{"formula": "a shorted capacitor of wurtzite Zn0.67Mg0.33O (0001) between Hf-ended HfN(111) electrodes", "case": "8 cation planes thick, ordered alloy with zigzag chains of the rarer cation, rock-salt HfN strained to fit the film, single domain, at the interface that the polarization points toward", "xc": "r2SCAN+rVV10", "remark": "not checked against measurements; an interface reacted", "areal density of contacts between oxygen in the film and hafnium in the electrode [per nm²]": 33.0, "d_min(O_film–Hf_electrode) [Å]": 2.17, "mean contact distance d(O_film–Hf_electrode) [Å]": 2.19, "areal density of contacts between zinc in the film and hafnium in the electrode [per nm²]": 7.3, "d_min(Zn_film–Hf_electrode) [Å]": 3.52, "mean contact distance d(Zn_film–Hf_electrode) [Å]": 3.52}